transition-state theory on ωB97M-V//r2SCAN+rVV10 with a CCSD(T) cluster correction predicts that the reaction Si3H8(g) + H* → SiH3* + Si2H6(g) (exchange with a surface group; the molecule's Si atom gives one of its own H atoms to the leaving group, and takes the surface's) at a surface Ge atom next to Ge on H-covered Si(001)-2×1 (2.36 nm² cell) (remark: not checked against measurements) has a log10 of the surface reaction rate constant in s⁻¹, starting from the adsorbed state, at 800 °C of 3.4 and a log10 of the surface reaction rate constant in s⁻¹, starting from the adsorbed state, at 1000 °C of 5.0.
transition-state theory on HSE06-D3(BJ)//r2SCAN+rVV10 gives the etch step *Zr + *OH + HBr(g) → *Zr-Br + H2O(g) (HBr turning OH into H2O; once the site has reacted with 1 HBr) on clean m-ZrO₂(1̄11) (1.33 nm^2 surface supercell) (remark: not checked against measurements) a log10 of the surface reaction rate constant in s⁻¹ at 25 °C, from the adsorbed state of 11.0, a log10 of the surface reaction rate constant in s⁻¹ at 250 °C, from the adsorbed state of 11.4 and a log10 of the surface reaction rate constant in s⁻¹ at 600 °C, from the adsorbed state of 11.7.